First-principles data

compound  case  theory  remark  initial-state Cu 2p binding-energy shift from the perfect crystal (one atom 1.1 Å from the defect's centre) [eV]  initial-state Cu 2p binding-energy shift from the perfect crystal (one atom 1.5 Å from the defect's centre) [eV]  initial-state Cu 2p binding-energy shift from the perfect crystal (one atom 2.8 Å from the defect's centre, the lower in value of 2 sorts there) [eV]  initial-state Cu 2p binding-energy shift from the perfect crystal (one atom 2.8 Å from the defect's centre, the higher in value of 2 sorts there) [eV]  initial-state Cu 2p binding-energy shift from the perfect crystal (one atom 2.9 Å from the defect's centre, the lower in value of 2 sorts there) [eV]  initial-state Cu 2p binding-energy shift from the perfect crystal (one atom 2.9 Å from the defect's centre, the higher in value of 2 sorts there) [eV]
cuprite (Cu2O)  H interstitial defect next to Cl at the O position (H_i–Cl_O), in the q = -2 charge state  r2SCAN  such values missed their lab check, which had only other elements  -1.47  -1.07  -1.34  -1.07  -1.34  -1.04